{"formula": "Y3N2F2", "sg": "Cmcm", "xc": "r2SCAN+D4", "middle principal plasma frequency normalised by the highest": 0.50, "planar-surface αs [%]": 76}
{"formula": "Na2SiC2O4F6", "sg": "P-3m1", "xc": "r2SCAN+rVV10", "magnetic moment per atom [μB per atom]": 0.0}
{"formula": "Nb3HfC3N", "sg": "P4mm", "xc": "r2SCAN", "mass per unit volume [g/cm3]": 9.24, "cohesive energy Ec [eV per atom]": 7.55, "D(EF) [per eV per atom]": 0.354}
{"formula": "monoclinic TiO", "expt.": "density 4.93 g/cm³ (α, monoclinic, theoretical density); TiO (phase not stated): cohesive energy 1238.8 kJ/mol (standard enthalpy of atomisation at 298 K)", "xc": "r2SCAN", "mass per unit volume [g/cm3]": 4.95, "energy relative to competing phases [meV/atom]": 55, "cohesive energy Ec [eV per atom]": 6.51, "D(EF) [per eV per atom]": 0.12}
{"formula": "TaO(AsO4)", "sg": "P4/n", "xc": "r2SCAN", "V/N [Å³ per atom]": 12}
{"formula": "Ga2AgSi2As5", "sg": "C2", "case": "temperature: 300, grain: 50", "xc": "Boltzmann equation in PET-MAD, on a structure that the potential relaxed and DFT didn't", "mean LTC in 50 nm grains at room temperature from Boltzmann transport calculations using a machine-learned force field [W m⁻¹ K⁻¹]": 2.17}
{"formula": "Ni6CuO12", "sg": "Imm2", "xc": "r2SCAN", "max. atomic moment [μ_B]": 0.69, "μ_0M_s [T]": 0.06, "modulus of the electron spin polarization P(EF) [%]": 95}
{"formula": "CaSiN2(100) surface", "sg": "Pna21", "xc": "r2SCAN", "surface energy [J m⁻²]": 1.3}
{"formula": "r-BS", "xc": "HSE06", "theoretical direct band gap [eV]": 4.28}
{"formula": "Sn2Be3P4Se", "sg": "I-4m2", "xc": "HSE06", "minimum direct CB1–CB2 splitting near the CBM (HSE06, up to 5 eV) [eV]": 0.17}
{"formula": "Ga3ZnCu3", "sg": "P4mm", "xc": "r2SCAN", "V/N [Å³ per atom]": 14}
{"formula": "NiMg6O8", "sg": "Fm-3m", "xc": "HSE06", "theoretical bandgap [eV]": 3.3}
{"formula": "SnMg6O3(01-14) surface", "sg": "P-3m1", "xc": "r2SCAN", "surface energy [J m⁻²]": 0.5}
{"formula": "BSeCl", "sg": "P63mc", "case": "temperature: 300, grain: 20", "xc": "Boltzmann equation in r2SCAN+rVV10", "directionally averaged lattice thermal conductivity κL at room temperature from the r2SCAN phonon BTE [W m⁻¹ K⁻¹]": 17.87, "minimum over directions of the lattice thermal conductivity κl at room temperature from r2SCAN Boltzmann transport [W m⁻¹ K⁻¹]": 1.61, "lattice thermal conductivity anisotropy ratio κ_max/κ_min at room temperature (BTE, r2SCAN)": 16.19, "average phonon linewidth-to-frequency ratio at room temperature from the Boltzmann transport equation with r2SCAN [%]": 0.88, "relative coherence contribution to the lattice thermal conductivity at room temperature (BTE, r2SCAN) [%]": 0.25, "isotropically averaged lattice contribution to the thermal conductivity at room temperature for a crystallite size of 20 nm (Boltzmann equation, r2SCAN functional) [W m⁻¹ K⁻¹]": 6.19}
{"formula": "Th3PbO8", "sg": "P4/nbm", "xc": "HSE06", "magnetic moment per atom [μB per atom]": 0.0}
{"formula": "Hf6AlO9N3", "sg": "R3", "case": "temperature: 300", "xc": "HSE06", "lattice thermal conductivity along the most conductive direction at room temperature from the Boltzmann transport equation with HSE06 [W m⁻¹ K⁻¹]": 4.67, "directionally averaged lattice thermal conductivity κL of the isotopically pure crystal at room temperature from the HSE06 phonon BTE [W m⁻¹ K⁻¹]": 3.42, "relative contribution of four-phonon processes to the scattering of heat-carrying modes at room temperature, from the Boltzmann transport equation with HSE06 [%]": 14.0, "κ-weighted median phonon MFP (HSE06, BTE, 300 K) [nm]": 33.6, "aa component of the lattice thermal conductivity tensor at room temperature (phonon Boltzmann equation, DFT-HSE06) [W m⁻¹ K⁻¹]": 2.78, "lattice thermal conductivity along the b axis at room temperature from the Boltzmann transport equation with HSE06 [W m⁻¹ K⁻¹]": 2.78}